First-principles data

r2SCAN meta-GGA gives TaNb2B6 (P6/mmm) an atomic volume of 9.2 Å^3/atom.

r2SCAN meta-GGA gives hexagonal CaRe₉Ru₅₀ (P-62m) a total magnetic moment per atom of 0.00 μB per atom.

HSE06 hybrid DFT gives monoclinic KBa₁₅NpW₇O₄₀ (Cm) a formation energy per atom of -2.71 eV/atom.

r2SCAN meta-GGA gives rhombohedral BiCrO₃ (bismuth chromite) (R3c) a formation energy per atom of -1.84 eV/atom.